DFT results

- Ta2Co3Sn, film, in (10-10) orientation,, around 13 Å in thickness, indices relative to the ordered structure's axes, outermost Co exchanged for Ir: HSE06 density of states within about 0.2 eV of the Fermi energy 0.628 states/eV per atom
- Fe4Ni3 (R3m): GGA-PBEsol wavenumber of the lowest-lying optical phonon at the Brillouin zone centre (negative if imaginary) 17.01 cm^-1
- wurtzite SiGe (P63mc, no. 186): r²SCAN bulk modulus 84 GPa
- Ti2Cr2CuTe8 (Imm2, no. 44): AM05 theoretical VBM–CBM gap 0.00 eV
- MgZn3Se4 (P-43m, no. 215), neutral Zn vacancy (VZn), 32-atom supercell, elemental reference states: LDA (remark: doubtful: it includes the strain energy of another functional's geometry) energy of formation 3.65 eV
- In6P5As (Pmm2, no. 25), neutral In vacancy (VIn) (site 2 of 4), 24-atom supercell, elemental reference states: GGA-PBEsol energy of formation 4.16 eV
- Hf4N5 (I4/m, no. 87), neutral N vacancy (VN) (4-fold site), 36-atom simulation cell: GAM density of states within about 0.4 eV of the Fermi energy 0.248 states/eV per atom
- Na2ZrSe3 (C2/m, no. 12), (010) slab, film 6.0 angstroms in thickness: GGA-PBEsol specific surface energy 0.88 J m⁻²